First-principles data

Within rev-vdW-DF2, the reaction Ru(dmpd)2* + H* → Ru(dmpd)* + Hdmpd* on Ru(0001) precovered with 5.0 H per nm² (1.59 nm² cell, Hdmpd: 2,4-dimethyl-1,3-pentadiene, dmpd: 2,4-dimethylpentadienyl) (remark: the search may have missed a lower arrangement of the layer; the barrier may be too low, as DFT didn't follow the whole path; DFT didn't follow the whole path) is found to have a transition-state Ru–C bond length for the bond being broken of 2.16 Å, a C-H bond length in the transition state (forming bond) of 1.64 Å, a magnitude of the imaginary vibrational wavenumber at the saddle point, slab kept rigid of 760 cm-1, a Bader charge on the adsorbate in the transition state (net) of -0.28 e and a change in forward activation energy on including zero-point energy of -0.18 eV.